When the gas-phase ligand exchange MoH2Cp2 + AlCl3 → MoHCp2Cl + AlHCl2 is calculated with ωB97X-D3(BJ), the S(products) − S(reactants) at 298 K and 1 bar is 9.4 J/(mol K) and the vibrational zero-point term in ΔrH is -1.1 kJ/mol. When Sn_2 on clean GaN(101̄0) (most favorable adsorption geometry found, cluster unreacted with the surface) is calculated with rev-vdW-DF2 (remark: the same calculation in r2SCAN+rVV10 missed its lab check), the cluster binding energy per atom vs. separated adatoms on the surface (positive = bound) is 0.27 eV and the energy cost of splitting off one atom as an isolated adatom is 0.54 eV. When Au₂La (space group P6/mmm, hexagonal) (geometry optimized at the r²SCAN level) is calculated with PBEsol + Boltzmann transport with a constant mean free path (remark: the same calculation in r2SCAN missed its lab check; the lattice has imaginary phonons at 295 K in one or more functionals), the weak-field ordinary Hall coefficient at 295 K with the magnetic field along the a axis is 0.933 ×10⁻¹⁰ m³/C, the low-field ordinary Hall coeff. (295 K, B ∥ c, n-type negative) is 0.708 ×10⁻¹⁰ m³/C and the orientationally averaged weak-field ordinary Hall coefficient at 295 K is 0.858 ×10⁻¹⁰ m³/C. We ran RPBE on Rh_6 cluster on bare TaN(100) with a distorted cubic structure of the substrate (most favorable adsorption geometry found, cluster unreacted with the surface) (remark: the same calculation in r2SCAN+rVV10 missed its lab check; rests on an intact structure that is metastable against reacting with the surface; a soft, vacancy-free slab, unlike the real crystal) and found that its cluster binding energy per atom vs. separated adatoms on the surface (positive = bound) is 0.60 eV, its formation energy per atom with respect to bulk metal is 0.54 eV and its energy released per atom on forming the adsorbed cluster from free gas-phase atoms (positive if exothermic) is 4.45 eV. When gaseous NiI(NH2) (name: amidoiodonickel) is calculated with PBE0-D3(BJ)//ωB97X-D3(BJ) (remark: not checked against measurements; a ground state's spin is unsure), the adiabatic ionisation potential (AIP) for forming the rearranged cation is 9.16 eV. We ran r²SCAN+rVV10 on the reaction MoF6 → MoF5* + F* on Cu2O(100) with 5.6 bridging OH per nm² (a model of copper's native oxide) (1.43 nm² cell) (remark: this method missed its lab check on barriers; a spin crossing wasn't calculated; a structure isn't fully relaxed; an electron probably moves on adsorption; the adsorbed molecule is an ion) and found that its energy barrier with respect to the adsorbed state is 0.96 eV. We ran B2GP-PLYP-D3(BJ)//ωB97X-D3(BJ) on the F-loss channel forming AlFBr⁻ in DEA to gaseous AlF₂Br (remark: not checked against measurements) and found that its minimum energy thermochemically required for the reaction at 0 K is 4.34 eV. We ran ωB97M-V/SMD//B3LYP-D4 on H₃PO₄-assisted hydrolysis of the Si–N bond in the silicon oxynitride cluster model Si(OSiH₃)₂(OH)-NHSiH₃ in aqueous solution (associative attack at 1 molar etchant, with 3 more water molecules included explicitly) (remark: this method missed its lab check) and found that its free energy of the pre-reaction complex with respect to the isolated reactants at 25 °C is 40.7 kJ/mol, its ΔG_TS1 relative to the sum of the isolated reactants (Si–O bond making, T = 25 °C) is 58.1 kJ/mol, its Gibbs free energy at 25 °C of adduct intermediate Int1 referenced to the infinitely separated reactants is 38.3 kJ/mol, its Gibbs free energy of the second intermediate (adduct) relative to the separated reactants at 25 °C is 35.4 kJ/mol and its G(product complex) − G(separated reactants) at 25 °C is -25.0 kJ/mol.